DFT results

Task: estimate the transition-state theory on rev-vdW-DF2//r2SCAN+rVV10 result for hydridodimethylaluminium adsorbed on amorphous SiO₂ surface with an OH density of 4.1 nm⁻² (cell footprint 1.45 nm², gas pressure set to 10 Pa) (remark: not checked against measurements; one patch of a glass that a learned potential made; the slab has a lower form).
Answer: log10 of the equilibrium site occupancy (fraction of sites) by the intact molecule at 250 °C, neglecting reactions -3.0

Task: estimate the transition-state theory on optB88-vdW//r2SCAN+rVV10 result for the reaction C4H9S* → C4H9* + S* at a full inhibitor layer of butanethiol (bound by BuSH → C4H9S* + H*; 5.1 per nm²) on bare C54-TiSi₂(001) slab (in-plane cell area 1.57 nm²) (remark: r2SCAN+rVV10 missed its lab check on layers' densities and losses; the slab has a lower form; with estimated vibrations).
Answer: Arrhenius activation energy of the forward reaction at 250 °C 0.93 eV, log10 of the forward reaction rate constant in s⁻¹, T = 250 °C 4.7 and log10 of the forward rate per site in s⁻¹ at 250 °C, ignoring the reverse reaction 4.7

Task: estimate the r2SCAN+rVV10 result for the reaction O-H* + Hf(OiPr)4 → O-Hf(OiPr)3* + iPrOH (Hf(OiPr)4 = tetraisopropoxohafnium) on amorphous HfO₂ surface with an OH density of 6.7 nm⁻² (in-plane cell area 2.39 nm²) (remark: one patch of a glass that a learned potential made).
Answer: d_TS(H–O) of the bond formed in the reaction 1.17 angstrom, d_TS(Hf–O) of the bond formed in the reaction 2.12 angstrom, O–H separation at the saddle point for the bond that breaks 1.26 angstrom, Hf–O separation at the saddle point for the bond that breaks 2.18 angstrom, lower bound on ν_imag of the transition state 829 cm⁻¹ and zero-point correction to the TS energy referenced to the separated reactants 0.02 eV

Task: estimate the optB88-vdW//r2SCAN+rVV10 result for the reaction [C6H5N]H* + HfCp(NMe2)3 → [C6H5N]Hf(C5H5)(NMe2)2* + HNMe2 (HfCp(NMe2)3 = (cyclopentadienyl)tris(dimethylamido)hafnium) at a full inhibitor layer of aniline (bound by aniline → C6H6N* + ½ H2; 2.7 per nm²) on pristine W(110) (in-plane cell area 1.48 nm²) (remark: not checked against measurements).
Answer: energy of the transition state with respect to the separated reactants 0.56 eV, E_a from the adsorbed state 1.68 eV, energy change of reaction from isolated reactants to adsorbed products 0.18 eV and reaction energy from the separated reactants to the separated products -0.24 eV

Q: What does r2SCAN+rVV10 give for MoCl5 adsorbed on a full inhibitor layer of butanethiol (bound by BuSH → C4H9S* + ½ H2; 5.6 per nm²), less one molecule per cell, on pristine Cu(110) (in-plane cell area 1.08 nm²) (remark: not checked against measurements; it binds more strongly between the inhibitors; the adsorbed precursor is ionized, so this holds only at about one per cell)?
A: The adsorption energy for molecular (undissociated) adsorption, negative if favourable is -1.62 eV.

Task: estimate the transition-state theory on rev-vdW-DF2//r2SCAN+rVV10 result for the reaction O-H* + Hf(NMe2)4 → O-Hf(NMe2)3* + HNMe2 (Hf(NMe2)4 = tetrakis(dimethylamido)hafnium) at a full inhibitor layer of pyridine (bound by pyridine → pyridine*; 1.9 per nm²), less one molecule per cell, on OH-terminated disordered RuO₂ layer on Ru(0001) at 3.8 OH/nm², modelling native ruthenium oxide (cell footprint 1.57 nm², gas pressure set to 10 Pa) (remark: not checked against measurements; from a constrained structure, not a true saddle; its electronic state is in doubt; one patch of a glass that a learned potential made; with estimated vibrations).
Answer: log10 of the net turnover frequency in s⁻¹ at 150 °C, neglecting competing reactions 4.1, log10 of the net turnover frequency in s⁻¹ at 250 °C, neglecting competing reactions 4.1 and log10 of the net turnover frequency in s⁻¹ at 350 °C, neglecting competing reactions 4.0

Q: What does transition-state theory on rev-vdW-DF2//r2SCAN+rVV10 give for MoCl5 adsorbed on (2×1)-O/Mo(110) with 1/2 ML of O at 3-fold sites (cell footprint 1.12 nm², gas pressure set to 10 Pa) (remark: not checked against measurements; includes a rearrangement of the surface; the adsorbed molecule has a nearly broken bond)?
A: The log10 of the equilibrium site occupancy (fraction of sites) by the intact molecule at 250 °C, neglecting reactions is 0.0.

Task: estimate the rev-vdW-DF2//r2SCAN+rVV10 result for the reaction C6H18NSi2* → CH2* + C5H16NSi2* at a full inhibitor layer of hexamethyldisilazane (bound by SiMe3(NHSiMe3) → Si2C6H18N* + ½ H2; 1.9 per nm²) on bare Ru(0001) (1.57 nm² cell) (remark: r2SCAN+rVV10 missed its lab check on layers' densities and losses; the products may lie far above their lowest places).
Answer: ΔE_rxn (adsorbed products) -0.28 eV

Task: estimate the r2SCAN+rVV10 result for bis(N,N'-diisopropylacetamidinato)cobalt adsorbed on a-Si₃N₄ surface bearing 4.3 NH₂ groups and 4.3 NH groups per nm² (in-plane cell area 2.33 nm²) (remark: not checked against measurements; one patch of a glass that a learned potential made; the slab has a lower form).
Answer: adsorption energy for molecular (undissociated) adsorption, negative if favourable -1.25 eV

Q: What does rev-vdW-DF2//r2SCAN+rVV10 give for the reaction C4H3S* + H2 → thiophene + H* at a full inhibitor layer of thiophene (bound by thiophene → C4H3S* + ½ H2; 3.9 per nm²) on TiN(100) (clean surface) (in-plane cell area 1.78 nm²) (remark: r2SCAN+rVV10 missed its lab check on layers' densities and losses; other bonds change too)?
A: The reaction energy from the separated reactants to the separated products is 0.70 eV and the product desorption energy is 0.86 eV.

Q: What does r2SCAN+rVV10 give for bis(cyclopentadienyl)ruthenium adsorbed on Si(100)-(2×1) with Cl-Si-Si-Cl surface dimers (one Cl per dimer atom) (in-plane cell area 1.18 nm²)?
A: The adsorption-induced change in cell dipole moment, positive with the positive end outward is 0.15 e Å, the ZPE correction to E_ads is 0.03 eV and the entropy change upon adsorption within the harmonic approximation, T = 250 °C, p = 1 bar is -162 J/(mol K).

Task: estimate the optB88-vdW//r2SCAN+rVV10 result for the reaction O-H* + MoCl5 → O-MoCl4* + HCl at a full inhibitor layer of 1,2-ethanedithiol (bound by ethanedithiol + OH* → C2H5S2* + H2O; 2.7 per nm²) on amorphous Al₂O₃ surface with an OH density of 7.2 nm⁻² (in-plane cell area 1.11 nm²) (remark: not checked against measurements; an unconfirmed saddle; one patch of a glass that a learned potential made; the slab has a lower form).
Answer: energy of the transition state with respect to the separated reactants 0.28 eV, E_a from the adsorbed state 1.74 eV and E_TS(inhibited) − E_TS(uninhibited), each at its best site 1.51 eV

Task: estimate the r2SCAN+rVV10 result for the reaction Hf(NMe2)4 → Hf(NMe2)3* + NMe2* (Hf(NMe2)4 = tetrakis(dimethylamido)hafnium) on bare β-Mo2N(001) (in-plane cell area 1.44 nm²) (remark: this method missed its lab check on barriers; its electronic state is in doubt; r2SCAN+rVV10's magnetism here may be an artefact; the saddle may be that of another motion; the slab has a lower form).
Answer: E_a from the adsorbed state 0.71 eV and energy of the transition state with respect to the separated reactants -3.41 eV

Task: estimate the HSE06-D3(BJ)//r2SCAN+rVV10 result for the reaction O-H* + MoO2Cl2 → O-MoO2Cl* + HCl at a full inhibitor layer of bis(dimethylamino)dimethylsilane (bound by SiMe2(NMe2)2 + H* → SiC4H12N* + C2H7N; 2.0 per nm²) on amorphous MoO₃ with 4.1 × 10¹⁴ OH/cm² (model of Mo native oxide) (in-plane cell area 1.46 nm²) (remark: not checked against measurements; from a constrained structure, not a true saddle; one patch of a glass that a learned potential made).
Answer: energy of the transition state with respect to the separated reactants 0.27 eV, E_a from the adsorbed state 1.03 eV and E_TS(inhibited) − E_TS(uninhibited), each at its best site 0.01 eV

Task: estimate the transition-state theory on optB88-vdW//r2SCAN+rVV10 result for the reaction Ge-H* + MoCl5 → Ge-MoCl4* + HCl on OH/H-terminated Si₀.₅Ge₀.₅(100) (Si-OH and Ge-H on every dimer, alternating from side to side along the row) (cell footprint 1.22 nm², gas pressure set to 10 Pa) (remark: r2SCAN+rVV10 missed its lab check on sticking probabilities; a higher saddle may lie on the way; an unconfirmed saddle; one random arrangement of the alloy; with estimated vibrations).
Answer: log10(k/s⁻¹) from the adsorbed state at 250 °C 4.8

Task: estimate the r2SCAN+rVV10 result for tricarbonyl(trimethylenemethane)ruthenium adsorbed on a full inhibitor layer of butanethiol (bound by BuSH → C4H9S* + H*; 4.4 per nm²), less one molecule per cell, on clean NiSi(010) (Pnma setting, b the shortest axis) (in-plane cell area 1.13 nm²) (remark: not checked against measurements; a better pose may have been missed; includes a rearrangement of the surface; the reference layer relaxed to a lower form; the slab has a lower form).
Answer: adsorption energy for molecular (undissociated) adsorption, negative if favourable -0.32 eV

Task: estimate the transition-state theory on r2SCAN+rVV10 result for the reaction Ru(EtCp)2 → C14H17Ru* + H* (by C-H scission; Ru(EtCp)2 = bis(ethylcyclopentadienyl)ruthenium) at a full inhibitor layer of butylphosphonic acid (bound by BuPO3H2 → PC4H10O3* + ½ H2; 5.4 per nm²) on pristine Co(0001) (cell footprint 1.47 nm², gas pressure set to 10 Pa) (remark: not checked against measurements; a structure isn't fully relaxed; a surface atom is drawn up, over an unknown barrier; from a constrained structure, not a true saddle; the final products' energy is unknown; the inhibitors move aside, over an unknown barrier; with estimated vibrations).
Answer: log10 of the net turnover frequency in s⁻¹ at 150 °C, neglecting competing reactions -54.2, log10 of the net turnover frequency in s⁻¹ at 250 °C, neglecting competing reactions -44.1 and log10 of the net turnover frequency in s⁻¹ at 350 °C, neglecting competing reactions -37.2